DFT results

B19 TiPt in Pmma, #51, Pt-site Ag, site fraction 1/16 by MACE-MPA-0 (machine-learned potential) → energy of substitution 2.1 eV
rutile TiO2 in P42/mnm, #136, neutral O-site vacancy, 24-site supercell by r2SCAN → maximum site-projected spin moment 0.342 Bohr magnetons